Calculated properties

- SrNiSn3 (I4mm), r2SCAN structure: r²SCAN product ρλ of resistivity and mean free path (constant mean free path, along a) 18.3 ×10⁻¹⁶ Ω m², product ρλ of resistivity and mean free path (constant mean free path, along c) 23.1 ×10⁻¹⁶ Ω m², product ρλ of resistivity and mean free path (constant mean free path, from the conductivity's mean over directions) 19.7 ×10⁻¹⁶ Ω m²
- LuGe2 (Cmcm), r2SCAN structure, axes c < a < b: r2SCAN + spin-orbit coupling product ρλ of resistivity and mean free path (constant mean free path, along a) 12.3 ×10⁻¹⁶ Ω m², product ρλ of resistivity and mean free path (constant mean free path, along b) 23.2 ×10⁻¹⁶ Ω m², product ρλ of resistivity and mean free path (constant mean free path, along c) 9.53 ×10⁻¹⁶ Ω m², product ρλ of resistivity and mean free path (constant mean free path, from the conductivity's mean over directions) 13.1 ×10⁻¹⁶ Ω m²
- YRh3 (P63/mmc), r2SCAN structure: LAK product ρλ of resistivity and mean free path (constant mean free path, along a) 11.7 ×10⁻¹⁶ Ω m², product ρλ of resistivity and mean free path (constant mean free path, along c) 15.1 ×10⁻¹⁶ Ω m², product ρλ of resistivity and mean free path (constant mean free path, from the conductivity's mean over directions) 12.6 ×10⁻¹⁶ Ω m²
- LaNiSn (Pnma), r2SCAN-relaxed structure, b < c < a: HSE06 product ρλ of resistivity and mean free path (constant mean free path, along a) 19.3 ×10⁻¹⁶ Ω m², product ρλ of resistivity and mean free path (constant mean free path, along b) 20.3 ×10⁻¹⁶ Ω m², product ρλ of resistivity and mean free path (constant mean free path, along c) 33.7 ×10⁻¹⁶ Ω m², product ρλ of resistivity and mean free path (constant mean free path, from the conductivity's mean over directions) 22.9 ×10⁻¹⁶ Ω m²
- MnP-type NiSi, r2SCAN-optimized geometry with lattice parameters b < a < c: r²SCAN product ρλ of resistivity and mean free path (constant mean free path, along a) 10.6 ×10⁻¹⁶ Ω m², product ρλ of resistivity and mean free path (constant mean free path, along b) 13.1 ×10⁻¹⁶ Ω m², product ρλ of resistivity and mean free path (constant mean free path, along c) 14.6 ×10⁻¹⁶ Ω m², product ρλ of resistivity and mean free path (constant mean free path, from the conductivity's mean over directions) 12.6 ×10⁻¹⁶ Ω m²
- hcp Pb (P6₃/mmc): HSE06 (remark: not checked against measurements; the lattice has imaginary phonons at 295 K in one or more functionals) product ρλ of resistivity and mean free path (constant mean free path, along a) 8.95 ×10⁻¹⁶ Ω m², product ρλ of resistivity and mean free path (constant mean free path, along c) 7.87 ×10⁻¹⁶ Ω m², product ρλ of resistivity and mean free path (constant mean free path, averaged over directions) 8.56 ×10⁻¹⁶ Ω m²
- 211 MAX phase Ti₂AlC: r2SCAN + spin-orbit coupling (remark: not checked against measurements) product ρλ of resistivity and mean free path (constant mean free path, along a) 12.4 ×10⁻¹⁶ Ω m², product ρλ of resistivity and mean free path (constant mean free path, along c) 51.6 ×10⁻¹⁶ Ω m², product ρλ of resistivity and mean free path (constant mean free path, averaged over directions) 16.6 ×10⁻¹⁶ Ω m²
- Ca₅Ge₃ (I4/mcm), r2SCAN-relaxed structure: HSE06 (remark: the structure isn't fully relaxed; its Fermi surface is small, so slight doping could change this greatly) product ρλ of resistivity and mean free path (constant mean free path, along a) 253 ×10⁻¹⁶ Ω m², product ρλ of resistivity and mean free path (constant mean free path, along c) 187 ×10⁻¹⁶ Ω m², product ρλ of resistivity and mean free path (constant mean free path, from the conductivity's mean over directions) 226 ×10⁻¹⁶ Ω m²
- NiAs-type NbS (P6₃/mmc), r2SCAN-relaxed structure: PBEsol (remark: the lattice has imaginary phonons at 295 K in one or more functionals) product ρλ of resistivity and mean free path (constant mean free path, along a) 7.82 ×10⁻¹⁶ Ω m², product ρλ of resistivity and mean free path (constant mean free path, along c) 8.16 ×10⁻¹⁶ Ω m², product ρλ of resistivity and mean free path (constant mean free path, from the conductivity's mean over directions) 7.93 ×10⁻¹⁶ Ω m²
- L12 Ni₃Ge, r2SCAN-relaxed structure: r²SCAN product ρλ of resistivity and mean free path (constant mean free path) 25.4 ×10⁻¹⁶ Ω m²
- fluorite-type ScH₂ (Fm-3m), r2SCAN-relaxed structure: LAK product ρλ of resistivity and mean free path (constant mean free path) 12.7 ×10⁻¹⁶ Ω m²
- D019 MoRh3 (P63/mmc), r2SCAN structure: r²SCAN product ρλ of resistivity and mean free path (constant mean free path, along a) 9.77 ×10⁻¹⁶ Ω m², product ρλ of resistivity and mean free path (constant mean free path, along c) 7.74 ×10⁻¹⁶ Ω m², product ρλ of resistivity and mean free path (constant mean free path, from the conductivity's mean over directions) 8.99 ×10⁻¹⁶ Ω m²
- Lu₂NiSn₆ (Cmmm), r2SCAN-relaxed structure, a < c < b: LAK product ρλ of resistivity and mean free path (constant mean free path, along a) 13.5 ×10⁻¹⁶ Ω m², product ρλ of resistivity and mean free path (constant mean free path, along b) 43.9 ×10⁻¹⁶ Ω m², product ρλ of resistivity and mean free path (constant mean free path, along c) 16.5 ×10⁻¹⁶ Ω m², product ρλ of resistivity and mean free path (constant mean free path, from the conductivity's mean over directions) 19.0 ×10⁻¹⁶ Ω m²
- phi-AgIn2 (I4/mcm): TASK (remark: not checked against measurements) product ρλ of resistivity and mean free path (constant mean free path, along a) 9.52 ×10⁻¹⁶ Ω m², product ρλ of resistivity and mean free path (constant mean free path, along c) 9.91 ×10⁻¹⁶ Ω m², product ρλ of resistivity and mean free path (constant mean free path, averaged over directions) 9.64 ×10⁻¹⁶ Ω m²
- TiPt₈ (I4/mmm), r2SCAN-relaxed structure: r2SCAN + spin-orbit coupling product ρλ of resistivity and mean free path (constant mean free path, along a) 9.47 ×10⁻¹⁶ Ω m², product ρλ of resistivity and mean free path (constant mean free path, along c) 8.02 ×10⁻¹⁶ Ω m², product ρλ of resistivity and mean free path (constant mean free path, from the conductivity's mean over directions) 8.93 ×10⁻¹⁶ Ω m²
- Ti₃Ni₄ (R-3), r2SCAN-relaxed structure: PBEsol product ρλ of resistivity and mean free path (constant mean free path, along a) 20.1 ×10⁻¹⁶ Ω m², product ρλ of resistivity and mean free path (constant mean free path, along c) 12.5 ×10⁻¹⁶ Ω m², product ρλ of resistivity and mean free path (constant mean free path, from the conductivity's mean over directions) 16.7 ×10⁻¹⁶ Ω m²
- ScRu₃C (Pm-3m), r2SCAN-relaxed structure: r²SCAN product ρλ of resistivity and mean free path (constant mean free path) 13.0 ×10⁻¹⁶ Ω m²
- Hf₃Nb₂Ga₃ (P6₃/mcm), r2SCAN-relaxed structure: HSE06 product ρλ of resistivity and mean free path (constant mean free path, along a) 34.8 ×10⁻¹⁶ Ω m², product ρλ of resistivity and mean free path (constant mean free path, along c) 27.6 ×10⁻¹⁶ Ω m², product ρλ of resistivity and mean free path (constant mean free path, from the conductivity's mean over directions) 32.0 ×10⁻¹⁶ Ω m²
- Heusler Au2ZrIn (Fm-3m), r2SCAN structure: LAK product ρλ of resistivity and mean free path (constant mean free path) 14.6 ×10⁻¹⁶ Ω m²
- Ir, r2SCAN-relaxed structure: PBEsol product ρλ of resistivity and mean free path (constant mean free path) 3.70 ×10⁻¹⁶ Ω m²
- LaAg₂ (Imma), r2SCAN-relaxed structure, a < b < c: PBEsol product ρλ of resistivity and mean free path (constant mean free path, along a) 13.3 ×10⁻¹⁶ Ω m², product ρλ of resistivity and mean free path (constant mean free path, along b) 17.7 ×10⁻¹⁶ Ω m², product ρλ of resistivity and mean free path (constant mean free path, along c) 14.6 ×10⁻¹⁶ Ω m², product ρλ of resistivity and mean free path (constant mean free path, from the conductivity's mean over directions) 15.0 ×10⁻¹⁶ Ω m²
- C14 MoBe₂, r2SCAN-relaxed structure: LAK product ρλ of resistivity and mean free path (constant mean free path, along a) 19.3 ×10⁻¹⁶ Ω m², product ρλ of resistivity and mean free path (constant mean free path, along c) 12.0 ×10⁻¹⁶ Ω m², product ρλ of resistivity and mean free path (constant mean free path, from the conductivity's mean over directions) 16.0 ×10⁻¹⁶ Ω m²
- WNiP2 (P63/mmc), r2SCAN structure: LAK product ρλ of resistivity and mean free path (constant mean free path, along a) 23.9 ×10⁻¹⁶ Ω m², product ρλ of resistivity and mean free path (constant mean free path, along c) 21.6 ×10⁻¹⁶ Ω m², product ρλ of resistivity and mean free path (constant mean free path, from the conductivity's mean over directions) 23.1 ×10⁻¹⁶ Ω m²
- Li₂In (Cmcm), r2SCAN cell and atomic positions, with b > a > c: PBEsol product ρλ of resistivity and mean free path (constant mean free path, along a) 15.9 ×10⁻¹⁶ Ω m², product ρλ of resistivity and mean free path (constant mean free path, along b) 21.0 ×10⁻¹⁶ Ω m², product ρλ of resistivity and mean free path (constant mean free path, along c) 11.8 ×10⁻¹⁶ Ω m², product ρλ of resistivity and mean free path (constant mean free path, from the conductivity's mean over directions) 15.4 ×10⁻¹⁶ Ω m²
- LiAg (I4₁/amd), r2SCAN-relaxed structure: r²SCAN (remark: the lattice has imaginary phonons at 295 K in one or more functionals) product ρλ of resistivity and mean free path (constant mean free path, along a) 10.7 ×10⁻¹⁶ Ω m², product ρλ of resistivity and mean free path (constant mean free path, along c) 11.0 ×10⁻¹⁶ Ω m², product ρλ of resistivity and mean free path (constant mean free path, from the conductivity's mean over directions) 10.8 ×10⁻¹⁶ Ω m²
- ThMn12-type TiBe₁₂, r2SCAN-relaxed structure: PBEsol product ρλ of resistivity and mean free path (constant mean free path, along a) 16.7 ×10⁻¹⁶ Ω m², product ρλ of resistivity and mean free path (constant mean free path, along c) 7.94 ×10⁻¹⁶ Ω m², product ρλ of resistivity and mean free path (constant mean free path, from the conductivity's mean over directions) 12.2 ×10⁻¹⁶ Ω m²
- Ta6Ga5 (P63/mmc), r2SCAN structure: r²SCAN product ρλ of resistivity and mean free path (constant mean free path, along a) 23.8 ×10⁻¹⁶ Ω m², product ρλ of resistivity and mean free path (constant mean free path, along c) 17.5 ×10⁻¹⁶ Ω m², product ρλ of resistivity and mean free path (constant mean free path, from the conductivity's mean over directions) 21.3 ×10⁻¹⁶ Ω m²
- La2Ru3Ge5 (Ibam), r2SCAN structure, axes c < a < b: r2SCAN + spin-orbit coupling product ρλ of resistivity and mean free path (constant mean free path, along a) 81.8 ×10⁻¹⁶ Ω m², product ρλ of resistivity and mean free path (constant mean free path, along b) 142 ×10⁻¹⁶ Ω m², product ρλ of resistivity and mean free path (constant mean free path, along c) 56.5 ×10⁻¹⁶ Ω m², product ρλ of resistivity and mean free path (constant mean free path, from the conductivity's mean over directions) 81.1 ×10⁻¹⁶ Ω m²
- alpha-Hf, r2SCAN-relaxed structure: PBEsol product ρλ of resistivity and mean free path (constant mean free path, along a) 14.9 ×10⁻¹⁶ Ω m², product ρλ of resistivity and mean free path (constant mean free path, along c) 11.8 ×10⁻¹⁶ Ω m², product ρλ of resistivity and mean free path (constant mean free path, from the conductivity's mean over directions) 13.7 ×10⁻¹⁶ Ω m²
- W₅Si₃ (I4/mcm), r2SCAN-relaxed structure: LAK product ρλ of resistivity and mean free path (constant mean free path, along a) 15.1 ×10⁻¹⁶ Ω m², product ρλ of resistivity and mean free path (constant mean free path, along c) 17.5 ×10⁻¹⁶ Ω m², product ρλ of resistivity and mean free path (constant mean free path, from the conductivity's mean over directions) 15.9 ×10⁻¹⁶ Ω m²
- D022 VNi₃: LAK (remark: not checked against measurements) product ρλ of resistivity and mean free path (constant mean free path, along a) 13.1 ×10⁻¹⁶ Ω m², product ρλ of resistivity and mean free path (constant mean free path, along c) 11.3 ×10⁻¹⁶ Ω m², product ρλ of resistivity and mean free path (constant mean free path, averaged over directions) 12.4 ×10⁻¹⁶ Ω m²
- Ni2TaAl (Fm-3m), r2SCAN structure: r²SCAN (remark: the lattice has imaginary phonons at 295 K in one or more functionals) product ρλ of resistivity and mean free path (constant mean free path) 12.0 ×10⁻¹⁶ Ω m²